- TlKSe (P3m1): r2SCAN+rVV10 shear modulus 8 GPa, Young's modulus 21 GPa
- BeMgS2 (Pna21), temperature: 300: r2SCAN+rVV10 lattice thermal conductivity along c at 300 K by the Boltzmann equation in r2SCAN 17.80 W/(m K)
- Ta2Pb2CS2 (R-3m): r2SCAN, from the Fermi surface mean plasma frequency 4.81 eV
- MnLa3ON4 (I4/mcm): r2SCAN+U shear modulus 73 GPa, Young's modulus 189 GPa
- La2O2(O2) (Immm): r2SCAN+rVV10 calculated band gap 3.36 eV
- ordered LuI0.5Br2.5 (R3m): r2SCAN net magnetic moment 0.00 μB per atom
- Ni4MgDy (F-43m): r2SCAN, for the best-conducting or the mean polarisation (remark: above a zero of ε1 at 0.43 eV that is too damped to count) energy of the lowest plasmon for the best-conducting or the mean polarisation 8.87 eV
- VSi2O2N3 (Cmcm): r2SCAN net magnetic moment 0.00 μB per atom